DFT results

Within r²SCAN, a neutral missing oxygen atom (VO) (2-fold site) in LiCa2ReO6 in C2/m (cell size N_atoms = 40) (remark: doubtful) is found to have a maximum spin magnetic moment on a single atom of 0.388 μ_B.
Within r²SCAN, CaV2O5 in Pmmn is found to have a maximum spin magnetic moment on a single atom of 0.695 μ_B.
A neutral missing calcium atom (VCa) in Ca3SiO5 in P6_3mc (cell size N_atoms = 36) was studied in HSE, where its maximum spin magnetic moment on a single atom equals 0.671 μ_B.
The (110) surface of NaBa2RuO6 in Fm-3m (11.6 Å film) was studied in HSE, where its maximum spin magnetic moment on a single atom equals 0.584 μ_B.
Within GGA-PBEsol, the (001) surface of NaCoF3 in Pnma (10.7 Å film) (remark: not the ground state) is found to have a maximum spin magnetic moment on a single atom of 2.625 μ_B.
A (10-10) film of TaCrAlC (about 8 Å thick (on the ordered crystal's own axes), with Zr for the outermost Al) was studied in GGA-PBEsol (remark: doubtful), where its maximum spin magnetic moment on a single atom equals 2.041 μ_B.
Sr3SmRhO6 in R-3c was studied in EV93, where its maximum spin magnetic moment on a single atom equals 4.966 μ_B.
A hydrogen substitutional on oxygen (HO) (site 2 of 5) in Li4MoO5 in P-1 (substituted fraction x = 1/20) was studied in HSE (remark: doubtful: differences from other cells or methods may come from unequal k-meshes, smearings or other settings), where its maximum spin magnetic moment on a single atom equals 0.544 μ_B.
Cr2O3 in Immm was studied in SOGGA (remark: not the ground state), where its maximum spin magnetic moment on a single atom equals 2.814 μ_B. When Cr2O3 (corundum, R-3c) is measured, the ordered moment is 2.8 μB (for Cr, neutron diffraction).
LiSrCrF6 in P312 was studied in SCAN+rVV10, where its maximum spin magnetic moment on a single atom equals 2.829 μ_B.
The (1 1 0) surface of Rb2NaRuF6 in Fm-3m (6.0 Å thick film) was studied in GGA-PBEsol, where its maximum spin magnetic moment on a single atom equals 0.657 μ_B.
A (001)-oriented film of CeTeCl (t ≈ 8 Å, outermost Te atoms replaced with Se) was studied in HSE, where its maximum spin magnetic moment on a single atom equals 0.993 μ_B.